LaPdRuSn2 [I-4m2, #119] | DFT-PBEsol | near-Fermi-level density of states (DOS, window half-width ≈ 0.2 eV): 0.641 states/eV per atom
body-centered cubic W | DFT-PBE | C44: 147.1 GPa; vs observed: C44 151 GPa (bcc, single crystal, 298 K)
Al4TeSe2S [P3m1, #156] | DFT (LDA) | V/N: 24.7 Å^3/atom
Pt2Pd2GeSi3 [Pm, #6], uniaxially strained by -3.6% along [100], zero transverse strain | DFT-r2SCAN | near-Fermi-level density of states (DOS, window half-width ≈ 0.2 eV): 0.247 states/eV per atom | strain energy Es: 18.26 meV/atom | uniaxial stress (+ tensile, − compressive): -11.26 GPa
In3Na5O4 [Pmm2, #25] | DFT-r2SCAN | maximum first-shell bond length around indium: 2.261 Å
bixbyite Y2O3 | DFT-PBEsol (remark: doubtful: two programs disagree under PBEsol) | harmonic average of the effective mass of holes over crystal directions: 2.369 m0
ScInN2 [C2/m, #12] | DFT-PBE | G_VRH: 105.6 GPa | E_Hill: 264.5 GPa
SnPtS2Se2 [Imm2, #44] | DFT-PBEsol | V/N: 24.0 Å^3/atom